Computed values

- NH2O⁻ attack on a SiH3-GeH3 cluster representing SiGe with Si–Ge bond rupture in aqueous medium, 1 M etchant, 3 more waters treated explicitly, associative channel: r²SCAN-D4/SMD//B3LYP-D4 (remark: this method missed its lab check; ωB97M-V's barriers for Ge and SiGe are far above those from measured etch rates) activation free energy at 25 °C (largest rise from the reactants or any earlier minimum) 42.1 kJ mol⁻¹, log10 of the per-bond transition state theory rate in s⁻¹ at 25 °C in 1 M etchant 5.4